Calculated properties

## GdCrRuO₆ (No. 9)
HSE06 results
largest sphere-integrated Gd moment magnitude: 6.87 Bohr magnetons
largest sphere-integrated Cr moment magnitude: 1.68 Bohr magnetons
largest sphere-integrated Ru moment magnitude: 1.60 Bohr magnetons
largest sphere-integrated O moment magnitude: 0.17 Bohr magnetons

## Hf₃PdC (No. 63)
r²SCAN results
bare Drude plasma energy: 2.72 eV
lowest unscreened intraband plasma energy over electric-field directions: 1.83 eV
first (lowest) plasmon energy: 15.65 eV
−ε′/ε″ (633 nm): 0.14
solar absorptivity of the opaque material: 44 %
visible light transmittance of a 10 nm film: 30 %